DFT results

r2SCAN gives Pt5Zn [#65] a density ρ of 19.28 g cm⁻³, a mean nearest-neighbour (NN) spacing of 2.732 angstrom, a unit-cell parameter a of 3.916 angstrom, a b-axis lattice constant of 11.76 angstrom, a c lattice constant of 3.895 angstrom and a ⟨dNN⟩ (Zn site, 12-fold coordination) of 2.749 angstrom. r2SCAN predicts that PdRuZr4 [#123] has a density ρ of 8.116 g cm⁻³, a mean nearest-neighbour (NN) spacing of 2.865 angstrom, a unit-cell parameter a of 3.298 angstrom, a c lattice constant of 10.77 angstrom and a ⟨dNN⟩ (Ru site, 8-fold coordination) of 2.836 angstrom. r2SCAN predicts that OsPd5 [#65] has a density ρ of 13.61 g cm⁻³, a mean nearest-neighbour (NN) spacing of 2.705 angstrom, a unit-cell parameter a of 3.898 angstrom, a b-axis lattice constant of 11.68 angstrom, a c lattice constant of 3.873 angstrom and a ⟨dNN⟩ (Pd site, 12-fold coordination) of 2.755 angstrom. r2SCAN predicts that Sc4Te3SeS3 [C2] has a density ρ of 4.576 g cm⁻³, a mean nearest-neighbour (NN) spacing of 2.632 angstrom, a unit-cell parameter a of 6.448 angstrom, a b-axis lattice constant of 13.29 angstrom, a c lattice constant of 6.463 angstrom and a conventional-cell β of 104.7 degrees. When PtSe2 (P-3m1) is measured, the density is 9.53 g/cm³. r2SCAN gives platinum diselenide [#58] a density ρ of 9.302 g cm⁻³, a mean nearest-neighbour (NN) spacing of 2.528 angstrom, a unit-cell parameter a of 5.534 angstrom, a b-axis lattice constant of 5.904 angstrom, a c lattice constant of 3.857 angstrom and a ⟨dNN⟩ (Pt site, 6-fold coordination) of 2.541 angstrom. r2SCAN gives AsB4NP2 [#8] a density ρ of 3.811 g cm⁻³, a mean nearest-neighbour (NN) spacing of 1.797 angstrom, a unit-cell parameter a of 10.22 angstrom, a b-axis lattice constant of 3.114 angstrom, a c lattice constant of 5.395 angstrom and a conventional-cell β of 99.95 degrees. r2SCAN gives Ag2HgS2SeSnTe [#1] a density ρ of 6.078 g cm⁻³, a mean nearest-neighbour (NN) spacing of 2.539 angstrom, a unit-cell parameter a of 5.961 angstrom, a b-axis lattice constant of 5.998 angstrom, a c lattice constant of 7.434 angstrom and an average distance from Se to its 4 nearest neighbors of 2.660 angstrom. r2SCAN predicts that HgSe2Zn [#26] has a density ρ of 6.792 g cm⁻³, a mean nearest-neighbour (NN) spacing of 2.507 angstrom, a unit-cell parameter a of 4.148 angstrom, a b-axis lattice constant of 7.267 angstrom, a c lattice constant of 6.876 angstrom and a ⟨dNN⟩ (Se site, 4-fold coordination) of 2.567 angstrom. r2SCAN predicts that HfInNbTi [#99] has a density ρ of 9.172 g cm⁻³, a mean nearest-neighbour (NN) spacing of 2.879 angstrom, a unit-cell parameter a of 3.432 angstrom, a c lattice constant of 6.672 angstrom and a ⟨dNN⟩ (In site, 14-fold coordination) of 3.189 angstrom. When ScVO4 (I41/amd) is measured, the density is 3.6 g/cm³. r2SCAN gives scandium vanadate [#63] a density ρ of 3.401 g cm⁻³, a mean nearest-neighbour (NN) spacing of 1.767 angstrom, a unit-cell parameter a of 5.682 angstrom, a b-axis lattice constant of 8.430 angstrom, a c lattice constant of 6.519 angstrom and a ⟨dNN⟩ (Sc site, 6-fold coordination) of 2.118 angstrom. r2SCAN predicts that RhCu3Al4 [P4/mmm] has a density ρ of 6.404 g cm⁻³, a mean nearest-neighbour (NN) spacing of 2.557 angstrom, a unit-cell parameter a of 2.991 angstrom, a c lattice constant of 11.63 angstrom and a ⟨dNN⟩ (Rh site, 14-fold coordination) of 2.742 angstrom. r2SCAN gives Cd5S4Te [P3m1] a density ρ of 4.995 g cm⁻³, a unit-cell parameter a of 4.256 angstrom and a ⟨dNN⟩ (Cd site, 4-fold coordination) of 2.609 angstrom. In experiments on Ag2CdGeS4 (orthorhombic), the density is 4.8334 g/cm³ (calculated from X-ray cell). r2SCAN gives Ag2CdGeS4 [#82] a density ρ of 4.762 g cm⁻³, a mean nearest-neighbour (NN) spacing of 2.353 angstrom, a unit-cell parameter a of 5.796 angstrom, a c lattice constant of 10.98 angstrom and a ⟨dNN⟩ (S site, 4-fold coordination) of 2.474 angstrom. r2SCAN predicts that Ga2In [#227] has a density ρ of 6.692 g cm⁻³, a mean nearest-neighbour (NN) spacing of 2.977 angstrom, a unit-cell parameter a of 7.962 angstrom and a ⟨dNN⟩ (In site, 16-fold coordination) of 3.337 angstrom. HSE06 gives Li4SSe3 [#156] a density ρ of 3.315 g cm⁻³, a mean nearest-neighbour (NN) spacing of 2.514 angstrom, a unit-cell parameter a of 4.134 angstrom, a c lattice constant of 10.04 angstrom and a ⟨dNN⟩ (Li site, 6-fold coordination) of 2.699 angstrom. PBEsol gives SnHg6S3Te4 [Cm] a density ρ of 8.120 g cm⁻³, a mean nearest-neighbour (NN) spacing of 2.593 angstrom, a unit-cell parameter a of 7.490 angstrom, a b-axis lattice constant of 28.38 angstrom, a c lattice constant of 4.304 angstrom and a conventional-cell β of 120.4 degrees. r2SCAN predicts that Au2CuIn3Ni3Pd3 [#2] has a density ρ of 11.88 g cm⁻³, a mean nearest-neighbour (NN) spacing of 2.704 angstrom, a unit-cell parameter a of 5.488 angstrom, a b-axis lattice constant of 5.504 angstrom, a c lattice constant of 6.798 angstrom and an average distance from Au to its 12 nearest neighbors of 2.792 angstrom. r2SCAN predicts that As3Be4Na4P [#107] has a density ρ of 3.151 g cm⁻³, a mean nearest-neighbour (NN) spacing of 2.504 angstrom, a unit-cell parameter a of 5.453 angstrom, a c lattice constant of 13.60 angstrom, an average distance from P to its 4 nearest neighbors of 2.259 angstrom and an average distance from As to its 4 nearest neighbors of 2.354 angstrom. r2SCAN predicts that Ba4Pd4Te3Se [Imm2] has a density ρ of 6.978 g cm⁻³, a mean nearest-neighbour (NN) spacing of 2.932 angstrom, a unit-cell parameter a of 4.680 angstrom, a b-axis lattice constant of 18.02 angstrom, a c lattice constant of 8.108 angstrom and an average distance from Te to its 3 nearest neighbors of 2.715 angstrom. r2SCAN predicts that Ca4O12PbZr3 [#229] has a density ρ of 4.914 g cm⁻³, a mean nearest-neighbour (NN) spacing of 2.224 angstrom, a unit-cell parameter a of 8.258 angstrom and a ⟨dNN⟩ (Ca site, 12-fold coordination) of 2.920 angstrom. PBEsol predicts that CuI4In [#82] has a density ρ of 5.065 g cm⁻³, a mean nearest-neighbour (NN) spacing of 2.603 angstrom, a unit-cell parameter a of 6.159 angstrom, a c lattice constant of 11.86 angstrom and a ⟨dNN⟩ (In site, 4-fold coordination) of 2.752 angstrom. r2SCAN gives C4NbTa5 [#83] a density ρ of 14.42 g cm⁻³, a mean nearest-neighbour (NN) spacing of 2.317 angstrom, a unit-cell parameter a of 6.184 angstrom, a c lattice constant of 3.148 angstrom, an average distance from Nb to its 4 nearest neighbors of 2.379 angstrom and an average distance from Ta to its 4 nearest neighbors of 2.372 angstrom. r2SCAN predicts that Ni5PtRh2 [#139] has a density ρ of 11.78 g cm⁻³, a mean nearest-neighbour (NN) spacing of 2.572 angstrom, a unit-cell parameter a of 5.236 angstrom, a c lattice constant of 7.143 angstrom, an average distance from Ni to its 12 nearest neighbors of 2.587 angstrom and an average distance from Pt to its 12 nearest neighbors of 2.587 angstrom. r2SCAN predicts that AgLuSe3Sr [#63] has a density ρ of 6.698 g cm⁻³, a mean nearest-neighbour (NN) spacing of 2.725 angstrom, a unit-cell parameter a of 4.141 angstrom, a b-axis lattice constant of 13.76 angstrom, a c lattice constant of 10.57 angstrom and a ⟨dNN⟩ (Lu site, 6-fold coordination) of 2.879 angstrom. PBEsol gives CsKS [#166] a density ρ of 3.001 g cm⁻³, a mean nearest-neighbour (NN) spacing of 3.200 angstrom, a unit-cell parameter a of 5.373 angstrom and a ⟨dNN⟩ (K site, 4-fold coordination) of 3.229 angstrom. r2SCAN gives Au2BeBr4 [#121] a density ρ of 6.014 g cm⁻³, a mean nearest-neighbour (NN) spacing of 2.333 angstrom, a unit-cell parameter a of 6.123 angstrom, a c lattice constant of 10.64 angstrom and a ⟨dNN⟩ (Au site, 4-fold coordination) of 2.671 angstrom. r2SCAN gives HfZrO4 [Cmmm] a density ρ of 7.307 g cm⁻³, a mean nearest-neighbour (NN) spacing of 2.085 angstrom, a unit-cell parameter a of 6.842 angstrom, a b-axis lattice constant of 6.858 angstrom, a c lattice constant of 3.233 angstrom and a min. NN distance for Zr of 2.102 angstrom. PBEsol gives LuMoN3 [#63] a density ρ of 8.177 g cm⁻³, a mean nearest-neighbour (NN) spacing of 1.936 angstrom, a unit-cell parameter a of 3.383 angstrom, a b-axis lattice constant of 12.77 angstrom, a c lattice constant of 5.886 angstrom and a ⟨dNN⟩ (Lu site, 5-fold coordination) of 2.331 angstrom. r2SCAN predicts that CuFr5O2S [#123] has a density ρ of 6.034 g cm⁻³, a mean nearest-neighbour (NN) spacing of 2.708 angstrom, a unit-cell parameter a of 5.990 angstrom, a c lattice constant of 9.529 angstrom and a ⟨dNN⟩ (S site, 12-fold coordination) of 4.013 angstrom. r2SCAN predicts that Al2Co2GeSi [#74] has a density ρ of 5.529 g cm⁻³, a mean nearest-neighbour (NN) spacing of 2.404 angstrom, a unit-cell parameter a of 5.480 angstrom, a b-axis lattice constant of 5.483 angstrom, a c lattice constant of 10.89 angstrom and an average distance from Ge to its 10 nearest neighbors of 2.622 angstrom. r2SCAN predicts that AgCuTi2 [#99] has a density ρ of 7.169 g cm⁻³, a mean nearest-neighbour (NN) spacing of 2.680 angstrom, a unit-cell parameter a of 3.172 angstrom, a c lattice constant of 6.149 angstrom and a ⟨dNN⟩ (Ti site, 14-fold coordination) of 2.915 angstrom. r2SCAN predicts that MgPbSe2 [P-3m1] has a density ρ of 6.447 g cm⁻³, a mean nearest-neighbour (NN) spacing of 2.860 angstrom, a unit-cell parameter a of 4.058 angstrom, a c lattice constant of 7.035 angstrom and a ⟨dNN⟩ (Pb site, 6-fold coordination) of 3.091 angstrom.